Calculated properties

- Nb2N [P-31m, No. 162], Ti diffusion via vacancies, on the Nb sublattice, in a pair with one Nb vacancy: HSE06 on r²SCAN geometries (remark: not checked against measurements; a hybrid on so coarse a k-mesh is unreliable in a metal; activation energies built on it missed their lab check) migration barrier within the (001) plane 3.25 eV
- Ni3Si [Pm-3m, No. 221], diffusion of interstitial Ir: RPBE on r²SCAN geometries (remark: not checked against measurements) migration barrier within the (100) plane 1.07 eV, barrier to long-range 3D migration 1.26 eV, solution energy at the highest saddle point, relative to bulk Ir 4.50 eV
- RhSi [Pnma, No. 62], diffusion of interstitial Ge, cell setting with b < a < c: optB86b-vdW on r²SCAN geometries (remark: not checked against measurements) diffusion barrier along [010] 0.96 eV, migration barrier within the (100) plane 1.28 eV, barrier to long-range 3D migration 1.88 eV, solution energy at the highest saddle point, relative to bulk Ge 3.74 eV, E_int − E_min, with E_int for the true interstitial and E_min for the lowest-energy form, on a host site 0.96 eV, Em for the direct interstitial mechanism, solute never residing on a host site 0.83 eV
- H interstitial transport along the (131) twin in C54-structured TiSi2, conventional cell with a the shortest and c the longest edge: RPBE (remark: not checked against measurements) migration energy barrier in the [10-1] direction 0.72 eV, Em in the plane, perpendicular to [10-1] 0.77 eV, lowest-direction migration energy relative to bulk 0.34 eV, migration barrier in the easiest direction minus the bulk's, plus the segregation energy 0.07 eV
- ScAl3 [Pm-3m, No. 221], Cd diffusion via vacancies, on the Al sublattice, in a pair with one Al vacancy: optB86b-vdW on r²SCAN geometries (remark: not checked against measurements; activation energies built on it missed their lab check) barrier to long-range 3D migration 0.94 eV, highest saddle-point energy for solute jumps, relative to the most stable solute–vacancy pair 0.78 eV
- Zr [P63/mmc], Li migration by the interstitial mechanism: RPBE on r²SCAN geometries (remark: not checked against measurements; activation energies built on it missed their lab check) diffusion barrier along [001] 0.08 eV, barrier to long-range 3D migration 0.34 eV
- Ni2Si [Pnma], Li migration by the interstitial mechanism, axes b < a < c: PBEsol on r²SCAN geometries (remark: not checked against measurements) diffusion barrier along [010] 0.66 eV, migration barrier within the (100) plane 0.86 eV, barrier to long-range 3D migration 1.05 eV, solution energy at the highest saddle point, relative to bulk Li 3.45 eV
- AuAl2 [Fm-3m], Cu migration by the vacancy mechanism, on Al's site, paired with a vacancy of Al: r²SCAN (remark: not checked against measurements; an upper bound; activation energies built on it missed their lab check) barrier to long-range 3D migration 1.06 eV, highest saddle-point energy for solute jumps, relative to the most stable solute–vacancy pair 0.59 eV